Calculated properties

Calculations on TiRuRhGe (F-43m, No. 216) (on the lattice of MnRuRhGe) with GGA-PBEsol yield a mean distance to the nearest neighbour of 2.581 Å and a mean distance from the Ti site to its 8 nearest neighbours of 2.581 Å.
With HSE, we obtain for ZrNbCO (P4/mmm, No. 123) (on the lattice of ZrNbCN) a calculated band gap of 0.00 eV.
With MACE-MPA-0 (machine-learned potential), we obtain for YLaIrZn (F-43m, No. 216) a bulk modulus of 84 GPa.
Calculations on VB4 (Immm, No. 71) with MS-PBEl yield a density of states within about 0.2 eV of the Fermi level of 0.322 states/eV per atom.
Calculations on ZrTi4HfN6 (P3m1, No. 156) with HSE yield a formation energy of -1.78 eV per atom.
Calculations on Nb2ZnC (P6_3/mmc, No. 194) (+1% biaxial strain in the (10-10) plane) with r2SCAN+rVV10 yield a density of states within about 0.2 eV of the Fermi level of 0.324 states/eV per atom, an energy relative to the unstrained cell of 2.413 meV/atom and a mean in-plane stress, positive in tension of 2.889 GPa.
Calculations on CdZn5STe2Se3 (Cm, No. 8) with HSE yield a mean distance from Se to its 4 nearest neighbours of 2.517 Å and a mean distance from Te to its 4 nearest neighbours of 2.669 Å.
Calculations on Fe3N (P6322) with optB88-vdW yield a calculated band gap of 0.00 eV.
With DFT-LDA, we obtain for ordered InP0.625Sb0.375 (Pm, No. 6) (remark: doubtful: it includes the strain energy of another functional's geometry) a formation energy of -0.13 eV per atom.
With MACE-MPA-0 (machine-learned potential), we obtain for Ni2GaAl (P4/mmm) a volume of 12.2 Å³ per atom.
Calculations on Ni5AuSn6 (R-3, No. 148) (-1.5% biaxial strain in the (0001) plane) with SevenNet-l3i5 (machine-learned potential) yield a lowest optical phonon at the zone centre (negative if imaginary) of 50.38 cm⁻¹.
Calculations on Ir4Ru (I4/m) with SCAN+rVV10 yield a volume of 13.5 Å³ per atom.
With r2SCAN+D3(BJ), we obtain for KAgGa2S4 (I-42m) (remark: doubtful) a hole mass (harmonic mean over directions) of 1.669 m_e.
Calculations on Mn2AlPb (I4mm) with r2SCAN+rVV10 (remark: doubtful: it includes the strain energy of another functional's geometry) yield a formation energy of 0.38 eV per atom.
Calculations on LaScNi2Sn2 (P-3m1) (+2.25% shear strain between [11-20] and [0001]) with WC yield a density of states within about 0.2 eV of the Fermi level of 0.516 states/eV per atom.
With r²SCAN, we obtain for AlGa2PAs2 (I-4m2, No. 119) a static dielectric constant of 11.6.